trigonal InGa3Te4 (P3m1) by PBE+D3(BJ) => enthalpy of formation -0.29 eV atom⁻¹
monoclinic In2Ga2AsSb3 (Cm) by PET-OMat-S+D3(BJ) (machine-learned potential) => enthalpy of formation -0.09 eV atom⁻¹
trigonal HgZn3Te4 (P3m1) by PET-OMat-S+D3(BJ) (machine-learned potential) => enthalpy of formation -0.29 eV atom⁻¹
trigonal WMo3Se4Te4 (P3m1) by RPBE (remark: doubtful: it includes the strain energy of another functional's geometry) => enthalpy of formation -0.28 eV atom⁻¹
trigonal Zn2In2S5 (P-3m1) by PET-OMat-S+D3(BJ) (machine-learned potential) => enthalpy of formation -0.63 eV atom⁻¹
orthorhombic GeSi3O8 (Imm2) by MACE-MPA-0 (machine-learned potential) => enthalpy of formation -2.52 eV atom⁻¹
tetragonal zirconium disulfide (ZrS2) (P42/nmc) by PBE+D3(BJ) => enthalpy of formation -1.49 eV atom⁻¹ [experiment: ZrS2 (hexagonal, P-3m1): formation enthalpy = -577.4 kJ/mol (298 K)]
orthorhombic In2Ga2SeTe3 (Fmm2) by PET-OMat-S (machine-learned potential) => enthalpy of formation -0.35 eV atom⁻¹
tetragonal Nb2RuFe (P4/mmm) by RPBE (remark: doubtful: it includes the strain energy of another functional's geometry) => enthalpy of formation -0.11 eV atom⁻¹
orthorhombic NbTaV2Si4 (Pmmm) by PET-MAD-S 1.6 (machine-learned potential) => enthalpy of formation -0.24 eV atom⁻¹
cubic Cd2AuAg (Fm-3m) by DFT (r2SCAN) => enthalpy of formation -0.16 eV atom⁻¹
tetragonal Ca3MnReSe7 (I4mm) by DFT (PBE) (remark: doubtful: it includes the strain energy of another functional's geometry) => enthalpy of formation -0.83 eV atom⁻¹
SnSiO4 (P321) by DFT (PBEsol) => enthalpy of formation -2.02 eV atom⁻¹
trigonal Pb3Si3C2 (P3m1) by TPSS (remark: doubtful: it includes the strain energy of another functional's geometry) => enthalpy of formation 1.54 eV atom⁻¹
trigonal Mo2Ru3 (P-3m1) by DFT (PBE) (remark: doubtful: it includes the strain energy of another functional's geometry) => enthalpy of formation 0.14 eV atom⁻¹
orthorhombic Ag9InSnBi (Amm2) by MACE-MPA-0 (machine-learned potential) => enthalpy of formation 0.00 eV atom⁻¹
FeCo2NiB4 (Amm2) by PET-OMat-S (machine-learned potential) => enthalpy of formation -0.33 eV atom⁻¹
phenacite-type germanium nitride by PBE+D3 (remark: doubtful: it includes the strain energy of another functional's geometry) => enthalpy of formation -0.03 eV atom⁻¹ [experiment: Ge3N4 (phase not stated): formation enthalpy = -68.2 kJ/mol (298 K)]
Hf3CN2 (C2/m) by DFT (PBEsol) => enthalpy of formation -1.72 eV atom⁻¹
Mg3HgS4 (P3m1) by PET-OMat-S (machine-learned potential) => enthalpy of formation -1.09 eV atom⁻¹
orthorhombic WRe3O12 (Pmm2) by rVV10 (remark: doubtful) => enthalpy of formation -1.81 eV atom⁻¹
PbSi4C5 (I-4m2) by BLYP (remark: doubtful: it includes the strain energy of another functional's geometry) => enthalpy of formation 0.22 eV atom⁻¹
TaNbSb2 (P1), P1 order with 69% unlike pairs by DFT (PBEsol) => enthalpy of formation -0.11 eV atom⁻¹
MgCu2-type ScAl2 by rSCAN (remark: doubtful: it includes the strain energy of another functional's geometry) => enthalpy of formation -0.56 eV atom⁻¹ [experiment: formation enthalpy = -141.6 kJ/mol (reaction calorimetry)]
orthorhombic CdSnHg2Se4 (Pmmm) by WC (remark: doubtful: it includes the strain energy of another functional's geometry) => enthalpy of formation -0.38 eV atom⁻¹
hexagonal HfRuC (P-62m) by PET-MAD-S 1.6 (machine-learned potential) => enthalpy of formation -0.41 eV atom⁻¹
hexagonal MnFeSb (P-62m) by DFT-LDA => enthalpy of formation 0.27 eV atom⁻¹
hexagonal MoZrTe4 (P-6m2) by optB88-vdW => enthalpy of formation -0.52 eV atom⁻¹
tetragonal Li2CdSiTe4 (I-4) by DFT (PBE) => enthalpy of formation -0.53 eV atom⁻¹
orthorhombic Sr2Ru2N3F3 (Fmm2) by AM05 (remark: doubtful: it includes the strain energy of another functional's geometry) => enthalpy of formation -1.24 eV atom⁻¹
hexagonal WSTe (P-6m2) by PBE+D3(BJ) => enthalpy of formation -0.45 eV atom⁻¹
orthorhombic Ta5MoN6 (Pmm2) by revTPSS (remark: doubtful: it includes the strain energy of another functional's geometry) => enthalpy of formation -1.06 eV atom⁻¹